Calculated properties

Q: What does B3LYP-D4/C-PCM give for the first transition state in the aqueous cleavage of the Ge-O bond of Ge(OH)3-OSiH3 (a cluster model of SiGe's oxide) by HF2⁻ (4 further explicit waters, etchant at 1 mol/L, associative path; at this point: Ge-F forms)?
A: The Ge–O_LG distance (LG: leaving group) is 1.788 Å, the magnitude of the imaginary wavenumber is 104 cm⁻¹, the interatomic distance r(Ge-F) for the developing bond is 2.423 Å and the angle between the forming bond and the leaving-group bond is 171 deg.

Task: estimate the harmonic transition-state theory on RPBE//rev-vdW-DF2 result for the reaction Ru(tmm)(CO)3* → Ru(tmm)(CO)2* + CO* on Ru(0001) precovered with 7.5 CO per nm² (1.59 nm² cell, tmm: trimethylenemethane) (remark: an earlier saddle may be higher; may be too fast, as any rise to the separated fragments isn't counted; the reactant is unbound in this method, so this means little).
Answer: log10 k_fwd (s⁻¹) at 200 °C 12.3, log10 k_fwd (s⁻¹) at 300 °C 12.4 and log10 k_fwd (s⁻¹) at 400 °C 12.5

Task: estimate the HSE06 result for C on Si's site next to C on Si's site in alpha-quartz SiO2 (P3221) (in its lowest form at each charge) (remark: depends on the cell's size; the pair may not be bound; not checked against measurements).
Answer: change in defect formation energy at -1.5% volumetric strain under hydrostatic deformation, charge state 0 -203 meV, change in defect formation energy at +1.5% volumetric strain under hydrostatic deformation, charge state 0 189 meV, strain-induced shift in formation energy under -2% in-plane biaxial strain on (001), charge state q = 0 -480 meV, formation enthalpy change of the defect in charge state 0 with uniaxial loading along [100] to -1% strain, preferred orientation -139 meV and formation enthalpy change of the defect in charge state 0 with uniaxial loading along [100] to +1% strain, preferred orientation 82 meV

Q: What does optB88-vdW//rev-vdW-DF2 give for Rh(acac)(CO)2 adsorbed on Rh(211) precovered with 4.5 Si per nm² (1.78 nm² cell, acac: acetylacetonate) (remark: the same calculation in rev-vdW-DF2 missed its lab check on clean surfaces; an adsorbed state may be short-lived)?
A: The change in adsorption energy relative to the clean surface (positive = weaker binding) is 0.63 eV.

Task: estimate the RPBE//r2SCAN+rVV10 result for the reaction N-H* + As(NMe2)3 → N-As(NMe2)2* + HNMe2 (first ligand exchange) on β-Si₃N₄(0001) slab with 6.0 NH₂ and 6.0 NH surface sites per nm² (1.50 nm² surface cell) (remark: not checked against measurements; includes a rearrangement after desorption).
Answer: energy required to desorb the gaseous product -1.74 eV

Task: estimate the DD-r2SCAN result for a vacancy on the O sublattice next to Ba at the Hf position in baddeleyite-type hafnium dioxide (O site with Hf coordination number 3 and average bond distance 2.08 Å, supercell moment 1 μB for charge -1, 0 μB for charge -2) (remark: the host also self-traps holes; such values missed their lab check).
Answer: vertical transition energy for radiative hole capture, initial charge state -2 4.73 eV

Q: What does HSE06 give for free-standing 1T-PtSe₂ monolayer with an Cu interstitial inside the layer (remark: the same atoms are lower as another defect; not checked against measurements)?
A: The binding energy of the free neutral atom to the sheet (positive if bound) is 0.94 eV.

Task: estimate the ωB97X-D3(BJ) result for the product complex of the gas-phase silylation NbH3Cp2 + SiH4 → NbH3(SiH3)Cp + CpH (singlet).
Answer: MBO(H–Si) for the longer additional inter-reactant bond 0.42 and Hirshfeld fragment charge (first reactant) 0.04 e

Task: estimate the optB88-vdW//rev-vdW-DF2 result for Al(CH3CH(CH2)CH3)2(CH3O) adsorbed on Al-terminated D023-ZrAl3(110) (remark: the same calculation in rev-vdW-DF2 missed its lab check on binding energies; some starts fell apart, so it may be short-lived).
Answer: harmonic ΔG_ads at 200 °C, 10 Pa -0.72 eV, harmonic ΔG_ads at 300 °C, 10 Pa -0.40 eV and harmonic ΔG_ads at 400 °C, 10 Pa -0.09 eV

Q: What does LAK ΔSCF on r2SCAN geometries give for a Ga atom (neighbours O at 1.83, 1.85 and 1.86 Å; H at 1.57 Å; nearest metal Zn at 3.01 Å; 1.57 Å from the defect) at an O vacancy with one H 3.1 Å away (charge -1; as H on metal; the missing O was bonded to 3 Ga; the metals nearest to the vacant site are Ga at 1.6 Å, Ga at 2.3 Å, Ga at 2.6 Å, Ga at 3.0 Å and Zn at 3.2 Å) in amorphous In-Ga-Zn oxide (In:Ga:Zn = 1:4:1) (remark: not checked against measurements; a learned potential made the glass; it may ionize in a larger cell; metals trap two of the electrons, and in HSE06 such forms are almost never as stable as charge +1; includes a lasting rearrangement of the glass; without the cell's charged background, about 0.2 eV higher per unit of positive charge)?
A: The XPS chemical shift ΔE_b of the Ga 2p level relative to its mean in the defect-free film is -0.36 eV.

Task: estimate the r2SCAN+rVV10 result for isolated Zr atom on a suspended pristine 1T-HfSe₂ monolayer (at the relaxed adatom position) (remark: this method missed its lab check).
Answer: atom-to-midplane distance of the sheet 2.54 Å

Q: What does r2SCAN give for P on Si's site next to P on Si's site in ZrSiO4 (I41/amd) (charge 0, atom: O with 1 P at 1.55 Å and 2 Zr at 2.21 to 2.37 Å, 1.5 Å from the defect)?
A: The O Bader charge q (ground state) is -1.49 e and the change in O Bader charge relative to the perfect crystal is -0.01 e.

Q: What does PBE0-D4//rev-vdW-DF2 give for solid Cu(tmeda)(C6F12O3) (C6F12O3 has SMILES [O-]C(OC([O-])(C(F)(F)F)C(F)(F)F)(C(F)(F)F)C(F)(F)F) (molecular crystal, space group P1, 2 formula units per primitive cell) (remark: the same calculation in rev-vdW-DF2 missed its lab check on differences between like compounds)?
A: The sublimation energy excluding zero-point and thermal contributions is 128.0 kJ/mol, the ΔH_subl at 298 K (est., static energy less 2RT) is 123.0 kJ/mol and the D4 dispersion contribution to the static sublimation energy is 93.8 kJ/mol.

Q: What does LAK on r2SCAN geometries give for an O atom (bonded to 3 In; 2.69 Å from the defect) at an O vacancy holding two H (charge +2; as one H on metal and a hydroxyl; the missing O was bonded to 4 In; nearest metals In at 2.0 Å, In at 2.3 Å, In at 2.4 Å, In at 2.9 Å and In at 4.0 Å) in glassy In₂O₃ (remark: such values missed their lab check; a learned potential made the glass)?
A: The NQCC C_Q for ¹⁷O is 4.25 MHz.

Task: estimate the optB86b-vdW on r2SCAN geometries result for Sc migration by the vacancy mechanism in NbSi2 (P6222) (on Nb's site, paired with a vacancy of Nb) (remark: not checked against measurements).
Answer: solute–vacancy binding energy (positive = attractive) 0.13 eV

Task: estimate the binary-encounter-Bethe (BEB) theory on G0W0 levels//ωB97X-D3(BJ) result for gaseous NbI5 (name: niobium pentaiodide) (remark: not checked against measurements).
Answer: total electron-impact ionization cross section at 10 eV 1.15 Å², total electron-impact ionization cross section at 12 eV 4.74 Å², total electron-impact ionization cross section at 15 eV 11.8 Å², total electron-impact ionization cross section at 20 eV 20.3 Å², total electron-impact ionization cross section at 30 eV 29.5 Å² and total electron-impact ionization cross section at 50 eV 33.8 Å²

Task: estimate the r2SCAN+rVV10 result for one Ne atom in La₂Si₂O₇ with an amorphous structure (guest in the most stable position of one cell, its centre 2.6 Å from the nearest atom of the empty glass, nearest guest–host pair Ne–O at 2.61 Å) (remark: not checked against measurements; a learned potential made the glass; bonds of the glass change; counted from a lower form of the glass; a structure isn't fully relaxed).
Answer: insertion energy (from the gas phase, negative when bound) -0.01 eV and change in zero-point energy on dissolution 0.02 eV

Q: What does r2SCAN give for an O atom (bonded to 3 Ga; 2.77 Å from the defect) at an O vacancy holding two H (charge +2; as one H on metal and a hydroxyl; the missing O was bonded to 2 Ga and 1 Zn; nearest metals Ga at 1.9 Å, Ga at 1.9 Å, Ga at 3.5 Å, Zn at 3.8 Å and Ga at 3.8 Å) in amorphous GaZnO_x (Ga/Zn = 1/1) (remark: such values missed their lab check; a learned potential made the glass; includes a lasting rearrangement of the glass)?
A: The NQCC C_Q for ¹⁷O is 4.28 MHz and the η (EFG) is 0.52.

Q: What does HSE06 on r2SCAN geometries give for an O atom (bonded to 3 In; to 4 In without the defect; 3.32 Å from the defect) at interstitial H (charge -1; as a hydroxyl; nearest metals In at 2.6 Å, In at 3.0 Å, In at 3.0 Å, In at 3.3 Å and In at 3.3 Å) in amorphous InZnO_x (In/Zn = 5/1) (remark: such values missed their lab check; a learned potential made the glass; the structure isn't a minimum in HSE06; it may ionize in a larger cell; metals trap two of the electrons, and in HSE06 such forms are almost never as stable as charge +1; includes a lasting rearrangement of the glass)?
A: The NQCC C_Q for ¹⁷O is -2.39 MHz.

Task: estimate the HSE06 result for polar orthorhombic (Pca21) Hf0.25Zr0.75O2 with Y on 6.25% of the cation sites and compensating vacancies on 1.56% of the O sites (stress-free, one quasi-random Zr23Hf7Y2O63 cell, single domain, axis 1 the long one and 3 along the polarization as counted from fluorite) (remark: not checked against measurements).
Answer: e33 piezoelectric coefficient -1.20 C m⁻², e31 piezoelectric coefficient -1.59 C m⁻², e32 piezoelectric coefficient -1.56 C m⁻², e15 piezoelectric coefficient -0.25 C m⁻² and e24 piezoelectric coefficient 0.58 C m⁻²

Q: What does PBEsol give for a CuInP2S6-type monolayer of CuScP2Se6 (relaxed from a polar start, dipole pointing up) (remark: not checked against measurements; another form is lower than the polar one)?
A: The E_v vs. top-surface vacuum level is -5.514 eV and the E_CBM w.r.t. the vacuum above the top surface is -4.135 eV.

Task: estimate the r2SCAN+rVV10//rev-vdW-DF2 result for the reaction Ni(Me-amd)2* + H* → Ni(Me-amd)* + HMe-amd* on Ni/Si-terminated NiSi(010) (axes b < a < c) (HMe-amd: N,N'-dimethylacetamidine, Me-amd: N,N'-dimethylacetamidinate) (remark: the same calculation in rev-vdW-DF2 missed its lab check; the surface itself rearranges; only an estimate, as no saddle converged).
Answer: transition-state energy relative to the separately adsorbed reactants 0.96 eV

Task: estimate the LAK with a full core hole on r2SCAN geometries result for an O atom (neighbours Ga at 1.83 Å (which has 4 O), Ga at 1.89 Å (4 O), In at 2.16 Å (4 O)) in amorphous InGaO_x (In/Ga = 1/2) (melt-quench model no. 4, without defects, 1 eV smearing, energy calibration from the experimental ZnO peak position) (remark: not checked against measurements; a learned potential made the glass).
Answer: maximum cross-section σ_max of the 1st of 3 O K-edge absorption peaks 1.22 Mb, absolute height of the 2nd of 3 peaks in the oxygen K-edge absorption spectrum 1.13 Mb and O K-edge XAS peak height (absolute cross section, 3rd of 3 peaks) 0.39 Mb

Task: estimate the rev-vdW-DF2 with HSE06 band edges result for an interstitial Ar atom in ordered In₀.₅Al₀.₅P (P4̄m2) (each chemical potential set to the energy per atom of the pure element) (remark: a lower state may be missing; not checked against measurements).
Answer: formation energy with the Fermi level at midgap 4.32 eV and stable charge state q at midgap E_F 0.00 e